{"compound": "protonolysis reaction In(CH3)3 + (CH3)3CNH2 → In((CH3)3CNH)(CH3)2 + CH4 in the gas phase", "method": "ωB97M-V//ωB97X-D3(BJ)", "κ_Eck at 100 °C for the highest-lying TS": 7.9, "κ_Eck at 200 °C for the highest-lying TS": 3.2, "κ_Eck at 300 °C for the highest-lying TS": 2.1, "κ_Eck at 400 °C for the highest-lying TS": 1.7}
{"compound": "Mo3Al", "space_group": "Pm-3n, #223", "system": "Zn_{Al} defect", "method": "optB86b-vdW on r2SCAN geometries", "remark": "not checked against measurements", "solution energy of Zn relative to bulk Zn and bulk Al [eV]": 0.90}
{"compound": "clean GaN(10-10) slab", "system": "surface Ga atom (bonded to 3 N, and to F of the adsorbate; 0.2 Å below the adsorbate-free surface's top heavy atom) beside reacted hexafluoroacetylacetone (enol) (split into C5HF6O2 (on Ga and N) and H (on N)), coverage 1.01 per nm²", "method": "PBEsol ΔSCF on r2SCAN+rVV10 geometries", "remark": "its lab check passed, but had no case like this; other products may be lower", "Ga 2p3/2 core-level shift with respect to the substrate line [eV]": 1.29}
{"compound": "interstitial C in the subsurface of Si/Ti-terminated Ti5Si3(0001)", "system": "2.1 C atoms/nm², most stable site 2.15 to 4.3 Å deep", "method": "rev-vdW-DF2", "maximal displacement magnitude among host atoms [Å]": 0.08, "E_strain(host) [eV]": 0.17}
{"compound": "ordered Hf0.5Zr0.5O2", "space_group": "Pc, #7", "system": "S_{O} defect, on the O site with 2 Hf + 2 Zr neighbours at a mean 2.19 Å, net spin 1 μB at charge +5 and 0 μB at charge +4, in a metastable form at charge +4", "method": "DD-r2SCAN", "remark": "it has rearranged away from the named sites; one charge is never the lowest (negative U); an unsure charge correction; a lower structure may be missing", "ΔQ in the one-dimensional configuration coordinate diagram (+5/+4) [amu^½ Å]": 6.86, "max. atomic displacement, +5/+4 [Å]": 0.90}
{"compound": "the aqueous cleavage of the Si-Ge bond of Si(GeH3)2(OH)-GeH3 (a cluster model of SiGe) by OH⁻ with N(CH3)4⁺", "system": "3 further explicit waters, etchant at 1 mol/L, its parts already together, associative path", "method": "ωB97M-V/SMD//B3LYP-D4", "remark": "this method missed its lab check; the vibrations don't confirm a saddle", "electronic energy of TS2 (Si-Ge bond cleavage) relative to the separated reactants [kJ/mol]": -73.8}
{"compound": "HfO2/SiO2 on Si(001)", "system": "O atom (bonded to 4 Hf at 2.10 to 2.50 Å; 5.2 Å from the defect's centre; 3.1 Å into the amorphous HfO2 from the SiO2/HfO2 interface nearest the channel's upper face) at an O vacancy (charge 0; 4.5 Å into the amorphous HfO2 from the SiO2/HfO2 interface nearest the channel's upper face) in a stack", "method": "HSE06 ΔSCF", "remark": "atoms' shifts narrowly missed their lab check; one small model of the interface; includes this model's interface dipole", "O 1s XPS peak shift on the binding-energy scale, measured from the mean position inside the defect-free amorphous SiO2 covering the top of the channel [eV]": -1.68}
{"compound": "RuTi", "space_group": "Pm-3m, #221", "system": "In diffusing by the vacancy mechanism, on Ti's site, paired with a vacancy of Ti, rich limits set by the pure elements or spontaneous vacancies, ignoring other compounds", "method": "PBEsol on r2SCAN geometries", "remark": "the same calculation in r2SCAN missed its lab check; an upper bound; diffusion in real samples may be far faster", "Ea for diffusion, equilibrium cv, Ru-rich [eV]": 4.91, "Ea for diffusion, equilibrium cv, Ti-rich [eV]": 6.42}
{"compound": "PH* on Al/Cu-terminated η2-CuAl(001), Miller indices in the b < c < a setting", "method": "rev-vdW-DF2", "shortest interfacial P–Al bond, adsorbate P to surface Al [Å]": 2.49, "shortest interfacial P–Cu bond, adsorbate P to surface Cu [Å]": 2.56, "d(P–H) in the adsorbate [Å]": 1.44}
{"compound": "germanium", "space_group": "Fd-3m, #227", "system": "Mn_Ge at the 90° Shockley partial, Burgers vector 1/6⟨112⟩, line along ⟨110⟩, glide plane (111), core structure: glide set, with the double-period reconstruction, one defect per 16.1 Å of line", "method": "dielectric-dependent r2SCAN hybrid on r2SCAN geometries", "remark": "the same calculation in r2SCAN missed its lab check in Si; an electronic state is unsure", "defect–dislocation binding energy at midgap EF, q = -1 at the core and q = -2 in the bulk, positive for attraction [eV]": 1.07}
{"compound": "substitutional B on the W site in amorphous W4N", "system": "mean over sites", "method": "DFT (r2SCAN)", "remark": "not checked against measurements; a learned potential made the glass; some hops don't start from their lowest state; sites were chosen for an easy hop of the host's atom", "E_bind to an adjacent W vacancy (> 0 for attraction) [eV]": -0.33, "jump barrier into an adjacent tungsten vacancy [eV]": 0.68, "vacancy-hop activation energy relative to W self-diffusion (migration barrier difference minus binding energy) [eV]": -0.09}
{"compound": "surface-hydroxylated α-Al2O3(0001) with bridge-bonded OH at an areal density of 15.3 nm⁻²", "system": "band of the C-H stretch of CH bonded to two C and Ru (4 modes per cell) at the reacting site after the step O-H* + Ru(EtCp)2 → O-Ru(EtCp)* + EtCpH, 1.4 nm² cell", "method": "DFT (PBEsol)", "remark": "not checked against measurements; the product may have lower forms; rough, from few k-points", "sum of the two in-plane components of the infrared intensity per cell [km/mol]": 61}